Calculated properties

With optB86b-vdW, we obtain for half-Heusler MgCuBi (F$\bar{4}$3m, No. 216) a formation energy of -0.13 eV per atom. With PBEsol, we obtain for a sheet of BiVBr6 (+3% uniaxial strain along a shortest lattice vector, other dimensions held) an electron affinity of 5.46 eV. With r2SCAN, we obtain for an ultrathin sheet of WSSe (-2% in-plane biaxial strain) a lowest optical phonon at the zone centre (negative if imaginary) of 205.7 cm⁻¹. With PBEsol, we obtain for HfWTi$_{2}$O$_{8}$ (Pmmm, No. 47) a longest distance from W to its first shell of neighbours of 2.002 Å. With r2SCAN+rVV10, we obtain for ordered W$_{0.25}$Mo$_{0.75}$Te$_{2}$ (Pmm2, No. 25) (-1.6% (010) biaxial strain) a hole mass (harmonic mean over directions) of 0.653 m_e. With r2SCAN, we obtain for NbW$_{2}$MoSi$_{8}$ (Cmmm, No. 65) (+3% (100) biaxial strain) a mean in-plane stress, positive in tension of 14.36 GPa. With GLLB-SC, we obtain for rhombohedral BaTiO$_{3}$ (-1.5% (0001) biaxial strain) an electron effective mass of 0.98 electron masses. Measurements on unstrained BaTiO3 (phase not stated) find an electron mass of 10 m_e (smallest effective mass, slightly oxygen-deficient). With MACE-MPA-0 (machine-learned potential), we obtain for MgZn4O5 (R-3m) a bulk modulus of 174 GPa. With PBE, we obtain for Ga$_{5}$InN$_{6}$ (P3m1, No. 156) (-1% (0001) biaxial strain) a hole mass (harmonic mean over directions) of 0.486 m_e, an energy relative to the unstrained cell of 2.842 meV/atom and a mean in-plane stress, positive in tension of -3.699 GPa. With GW (G0W0 from PBE), we obtain for ordered Mg$_{0.75}$Zn$_{0.25}$O (Pm$\bar{3}$m, No. 221) a calculated band gap of 4.46 eV. Calculations on SnGeCO (P3m1) with RPBE (remark: doubtful) yield a density of states within about 0.2 eV of the Fermi level of 0.067 states/eV per atom. Calculations on CdPtAs2 (R3m) with PET-MAD-S 1.6 (machine-learned potential) yield a lowest optical phonon at the zone centre (negative if imaginary) of 31.30 cm⁻¹.